First-principles data

Calculations on C on the Si site at the (110) twin boundary in MnP-type NiSi (1.47 at/nm² of solute) with r2SCAN (remark: not checked against measurements) yield a segregation energy from the same sort of site in bulk NiSi (negative if bound) (most stable site) of -0.52 eV.